DFT results

r2SCAN predicts that Na2PtO3 in C2/m has a formation energy from the elements of -1.3 eV per atom.

r2SCAN+rVV10 gives hexagonal Li<sub>3</sub>P a formation energy from the elements of -0.8 eV per atom.

r2SCAN predicts that monoclinic Li<sub>8</sub>CeC in C2/m, no. 12 has a formation energy from the elements of 0.0 eV per atom.

r2SCAN+rVV10 gives cubic NaCaSb in F-43m, no. 216 a crystal density of 3.11 g/cm^3, a formation energy with respect to competing phases of 21 meV per atom and a crystal binding energy relative to isolated atoms of 2.99 eV per atom.

HSE06 predicts that tetragonal RbNa<sub>2</sub>PtAu in I4mm, no. 107 has a calculated E<sub>g</sub> of 0.0 eV.

r2SCAN predicts that rhombohedral Pt<sub>2</sub>Te<sub>3</sub> in R-3m, no. 166 (wavelength: 633, thickness: 10) has a C* (CIE L*C*h) of 8, an α<sub>sol</sub> (flat surface) of 34 %, a visible light transmittance of a 10 nm thick film of 21 % and a hyperbolic window width ΔE of 0.00 eV.

PBEsol gives hexagonal YPtAl in P-62m, no. 189 (compare: structure) a V<sub>PBEsol</sub> of 19.26 Å³ per atom and a PBEsol formation energy of -1.128 eV per atom.

r2SCAN+rVV10 predicts that monoclinic ordered Cs<sub>0.5</sub>Li<sub>0.5</sub>Cl in C2/c, no. 15 has a net magnetic moment μ of 0.0 Bohr magnetons per atom.